Computed values

Compound  Symmetry  Case  Theory  Remark  Result
WHfO4  P4/mmm  -  r²SCAN  -  density of states within about 0.4 eV of the Fermi level 0.598 states/eV per atom
TaNbSe2Te2  P-6m2  As substituting for Se, 1 in 8  PBE+D3(BJ)  -  density of states within about 0.4 eV of the Fermi level 0.699 states/eV per atom
fluorite-type CoSi2  Fm-3m  Sb substituting for Si, 1 in 16  r²SCAN+rVV10+SOC  -  density of states within about 0.4 eV of the Fermi level 0.297 states/eV per atom
Ni2RhPt2Ru  C2  -  PBEsol  -  density of states within about 0.4 eV of the Fermi level 1.553 states/eV per atom; spin polarisation near the Fermi level -5.16 %; largest spin moment on one atom 0.306 μB; energy of mixing from RuRh3Ni2 and RuPt3Ni2 in the C2/m structure -10.67 meV/atom
WGeSi  Cm  Ga-for-Si substitution (Ga_Si) (next to 5 Ge and 5 W), 1 of 12 replaced  optB88-vdW  -  density of states within about 0.4 eV of the Fermi level 0.222 states/eV per atom
fcc Ca  Fm-3m  -  PBEsol  -  density of states within about 0.4 eV of the Fermi level 1.169 states/eV per atom; Drude plasma energy (mean over directions) 4.087 eV; resistivity times mean free path, ρλ (mean over directions) 11.87 10⁻¹⁶ Ω m²
Hf3TaNb2N6  P3m1  -  LDA  -  density of states within about 0.4 eV of the Fermi level 0.301 states/eV per atom
Ti3WO8  Cmmm  neutral O-site vacancy (V_O) (site 2 of 3), calculated in a cell of 24 atoms  PBEsol  doubtful  density of states within about 0.4 eV of the Fermi level 0.496 states/eV per atom